DFT results

formula  space group  system  functional  remark  result
La6C2N  C2/m  -  HSE  doubtful: it includes the strain energy of another functional's geometry  formation enthalpy -0.4 eV per atom
Cu2 Ge1 S2 Te1(100) slab  Imm2, #44  7.8 Å thin film  HSE  -  calculated electronic band gap 1.2 eV
S2 Sb2 Te1  R3m, #160  freestanding sheet, 1L  r²SCAN+D3(BJ)  -  formation enthalpy -0.2 eV per atom
ordered Rb₀.₅K₀.₅SbS₂(100) slab  C2, #5  19.0 Å thin film  HSE  -  calculated electronic band gap 2.4 eV